DFT results

At the HSE06 on r2SCAN geometries level, P on C's site at the C core of the Lomer edge dislocation in SiC (silicon carbide) [F4̄3m] (Burgers vector 1/2⟨110⟩, line along ⟨110⟩, glide plane (001), core structure: 5/7 ring, one defect per 12.3 Å of line) (remark: the same calculation in r2SCAN missed its lab check in Si; the crystal between the cell's cores is strongly sheared) shows an E_b to the dislocation (E_b > 0 attractive), E_F − E_VBM = 0.34 eV of 1.41 eV and an E_b to the dislocation (E_b > 0 attractive), E_F − E_VBM = 2.18 eV of 1.41 eV.